With G₀W₀@r2SCAN + r2SCAN relaxation energies, we obtain for carbon on the hafnium site in hafnium oxide (HfO2) [Pca21] (remark: a charge may not be stable; the host's gap may be too narrow; not converged with the cell's size; not checked against measurements) a (2-/3-) charge transition level above the VBM of 5.34 eV.

With DD-RSH-CAM, we obtain for the iron interstitial in wurtzite ZnO (remark: a lower state may be missing; less sure for a partly filled d or f shell; the host's gap may be too wide; this method missed its lab check) a (3+/2+) charge transition level above the VBM of 2.26 eV and a (3+/2+) charge transition level below the CBM of 1.68 eV.

With r2SCAN with HSE06 band edges, we obtain for phosphorus on the nitrogen site in tantalum nitride (Ta3N5) [Cmcm] (site 8f (4 × Ta, mean bond length 2.12 Å)) (remark: a charge may not be stable) a (4+/0) charge transition level above the VBM of 1.77 eV and a (4+/0) charge transition level below the CBM of 0.50 eV.

Calculations on palladium on the germanium site in zinc-blende Ge0.5Si0.5 with r2SCAN with HSE06 band edges (remark: less sure for a partly filled d or f shell) yield a (0/-) charge transition level above the VBM of 0.70 eV and a (0/-) charge transition level below the CBM of 0.40 eV.

Calculations on chlorine on the carbon site in 4H-SiC (at the h site of C, total magnetic moment 0 μ_B for q = +1 and 1 μ_B for q = 0) with r2SCAN meta-GGA (remark: the spin is unsure; this method missed its lab check) yield a (+/0) charge transition level above the VBM of 2.04 eV and a (+/0) charge transition level below the CBM of 0.56 eV.

With HSE06 hybrid DFT, we obtain for erbium on the lanthanum site in hexagonal La2O3 [P-3m1] (remark: r2SCAN misplaces the host's 4f levels; the host's gap may be too narrow; the carriers may be the host's own) a (0/-) charge transition level above the VBM of 4.96 eV and a (0/-) charge transition level below the CBM of 0.32 eV.

Calculations on phosphorus on the aluminum site in ordered In0.125Al0.875N [Cm] (chemically ordered alloy, 2a site, 4 N neighbors, mean bond length 1.91 Å) with DD-RSH-CAM yield a (2+/0) charge transition level above the VBM of 4.11 eV and a (2+/0) charge transition level below the CBM of 1.12 eV.

Calculations on an adatom of Au on free-standing puckered monolayer SnSe with dielectric-dependent range-separated hybrid r2SCAN (remark: such values missed their lab check) yield a (+/-) charge transition level above the VBM of 1.23 eV, a (+/-) charge transition level below the CBM of 0.96 eV and an absolute (+1/-1) transition level (vacuum level = 0) of -3.85 eV.

Calculations on interstitial O in CaF2 [Fm-3m] with HSE06 hybrid DFT (remark: a lower state may be missing; the carriers may be the host's own; a charge may not be stable; the host's gap may be too narrow; this method missed its lab check) yield a (2+/+) charge transition level above the VBM of 0.64 eV, a (2+/+) charge transition level below the CBM of 8.81 eV, a (+/0) charge transition level above the VBM of 1.67 eV and a (+/0) charge transition level below the CBM of 7.77 eV.

Calculations on N on O's site in amorphous In2O3 (at an O site originally bonded to In at 2.07 Å, In at 2.08 Å, In at 2.14 Å) with HSE06 hybrid DFT (remark: a learned potential made the glass; not checked against measurements, and a related check on crystals missed; one site in one model) yield a (+/-) charge transition level above the VBM of 1.83 eV.

Calculations on a complex of a vacancy and the chlorine interstitial in diamond cubic Si (most stable configuration of each charge state) with DD-r2SCAN (remark: the spin is unsure) yield a (+/0) charge transition level above the VBM of 0.65 eV, a pressure coefficient of the (+1/0) charge transition level with respect to the valence band edge of 9 meV/GPa and a ∂(E_CBM − ε(+1/0))/∂P of -26 meV/GPa.

Calculations on interstitial Ti inside the layer in free-standing monolayer 2H-WSe2 with rev-vdW-DF2 (remark: the same atoms are lower as another defect; such values missed their lab check) yield a (-/2-) charge transition level above the VBM of 2.20 eV, a (-/2-) charge transition level below the CBM of -0.60 eV and an absolute (-1/-2) transition level (vacuum level = 0) of -3.12 eV.

With HSE06 on r2SCAN geometries, we obtain for an extra Li atom in borosilicate glass with four B to 15 Si (mean over cells' lowest sites) (remark: not checked against measurements; the glass is a bond-switching model; charge or spin leaves the guest in some cells) a (+/0) charge transition level above the VBM of 6.36 eV.

With dielectric-dependent range-separated hybrid r2SCAN, we obtain for an adatom of Ni on free-standing monolayer 2H-MoS2 (remark: such values missed their lab check) a (+/0) charge transition level above the VBM of 0.70 eV, a (+/0) charge transition level below the CBM of 2.05 eV and an absolute (+1/0) transition level (vacuum level = 0) of -5.96 eV.

With G₀W₀@r2SCAN + r2SCAN relaxation energies, we obtain for the carbon interstitial in ordered Hf0.5Zr0.5O2 [P21] (atomically ordered alloy) (remark: a lower state may be missing; the host's gap may be too narrow; not converged with the cell's size; not checked against measurements) a (-/2-) charge transition level above the VBM of 3.94 eV.

With PBEsol on r2SCAN geometries, we obtain for indium interstitial in amorphous hydrogenated silicon, 10 at.% hydrogen (energetically preferred site of each cell, arithmetic mean over cells) (remark: not checked against measurements; a learned potential made the glass; this method may prefer other sites; charge or spin leaves the guest in some cells; inside a band) a (3+/+) charge transition level above the VBM of -0.29 eV.

With HSE06 hybrid DFT, we obtain for sulfur on the nitrogen site in β-Si3N4 (Wyckoff position 2c, coordinated by 3 Si at an average distance of 1.73 Å) (remark: the host's gap may be too narrow; this method missed its lab check) a (+/-) charge transition level above the VBM of 3.90 eV and a (+/-) charge transition level below the CBM of 1.87 eV.

With HSE06 hybrid DFT, we obtain for V_Zr defect in a suspended 1T-ZrSe2 monolayer (remark: one charge is never the lowest in HSE06 (negative U); such values missed their lab check) a (0/-) charge transition level above the VBM of 1.22 eV, a (0/-) charge transition level below the CBM of -0.01 eV, an absolute (0/-1) transition level (vacuum level = 0) of -4.96 eV, a (-/2-) charge transition level above the VBM of 0.74 eV, a (-/2-) charge transition level below the CBM of 0.47 eV and an absolute (-1/-2) transition level (vacuum level = 0) of -5.44 eV.

Calculations on Ga-site Cu in free-standing GaS single layer with dielectric-dependent range-separated hybrid r2SCAN (remark: such values missed their lab check) yield a (+/0) charge transition level above the VBM of 0.58 eV, a (+/0) charge transition level below the CBM of 3.71 eV, an absolute (+1/0) transition level (vacuum level = 0) of -6.76 eV, a (0/-) charge transition level above the VBM of 2.07 eV, a (0/-) charge transition level below the CBM of 2.22 eV and an absolute (0/-1) transition level (vacuum level = 0) of -5.26 eV.

Calculations on Co on Al's site in wurtzite AlN [P63mc] with r2SCAN with HSE06 band edges (remark: less sure for a partly filled d or f shell; a charge may not be stable; the host's gap may be too narrow; this method missed its lab check) yield a (-/2-) charge transition level above the VBM of 5.37 eV and a (-/2-) charge transition level below the CBM of 0.22 eV.

Calculations on yttrium ad-atom on a single freestanding sheet of 2H-phase WS2 with rev-vdW-DF2 (remark: the same atoms are lower as another defect; such values missed their lab check) yield a (+/0) charge transition level above the VBM of 1.07 eV, a (+/0) charge transition level below the CBM of 0.79 eV, an absolute (+1/0) transition level (vacuum level = 0) of -4.85 eV, a (0/-) charge transition level above the VBM of 2.20 eV, a (0/-) charge transition level below the CBM of -0.33 eV and an absolute (0/-1) transition level (vacuum level = 0) of -3.73 eV.

Calculations on Zr on Cd's site in wurtzite CdSe [P63mc] with DD-RSH-CAM (remark: spin-orbit coupling matters here, and is left out; less sure for a partly filled d or f shell) yield a (2+/+) charge transition level above the VBM of 1.70 eV and a (2+/+) charge transition level below the CBM of 0.41 eV.

With dielectric-dependent range-separated hybrid r2SCAN, we obtain for Se-site Sn in free-standing InSe single layer (remark: the defect holds the carrier little better than the perfect sheet does; such values missed their lab check) a (2+/+) charge transition level above the VBM of -0.01 eV, a (2+/+) charge transition level below the CBM of 3.18 eV and an absolute (+2/+1) transition level (vacuum level = 0) of -6.95 eV.

Calculations on chlorine on the arsenic site in B3 AlAs with G₀W₀@r2SCAN + r2SCAN relaxation energies (remark: not converged with the cell's size; not checked against measurements) yield a (2+/0) charge transition level above the VBM of 1.61 eV.